DFT results

We ran SevenNet-l3i5 (machine-learned potential) on MgNiZn [Imma] and found that its formation enthalpy is -0.30 eV per atom.

When SnGe3Si2N8 [Pm] is calculated with MACE-MPA-0 (machine-learned potential), the formation enthalpy is -0.37 eV per atom.

When Ti4BNS2 [P-3m1] is calculated with r2SCAN meta-GGA (remark: doubtful: it includes the strain energy of another functional's geometry), the formation enthalpy is -1.51 eV per atom.

When AlBN2 [P-6m2] is calculated with vdW-DF2, the formation enthalpy is -0.82 eV per atom.

When AlTaO4 [Pc] is calculated with DFT-LDA, the formation enthalpy is -3.28 eV per atom.

When InB4N3As2 [Cm] is calculated with PET-OMAD-S+D3(BJ) (machine-learned potential), the formation enthalpy is -0.14 eV per atom.

We ran AM05 on tetragonal Mg₂CuZnO₄ [P4mm, #99] (remark: doubtful: it includes the strain energy of another functional's geometry) and found that its formation enthalpy is -1.81 eV per atom.

We ran GGA-PBE on GaAl [R-3m] (remark: doubtful: it includes the strain energy of another functional's geometry) and found that its formation enthalpy is 0.04 eV per atom.